First-principles data

intermetallic Ca2Co3Pb (space group R-3m) was studied in BEEF-vdW (remark: doubtful: it includes the strain energy of another functional's geometry), where its E_form equals 0.16 eV per atom.
Within DFT-HSE06, intermetallic V5Pt (space group Cmmm) is found to have an E_form of -0.37 eV per atom.
Within MACE-MPA-0 (machine-learned potential), MgTaPt2 (space group P4/mmm) is found to have a bulk modulus B of 152 GPa.
Ni2TeS6 (space group P-31m) was studied in DFT-HSE06 (remark: doubtful: it includes the strain energy of another functional's geometry), where its E_form equals 0.05 eV per atom.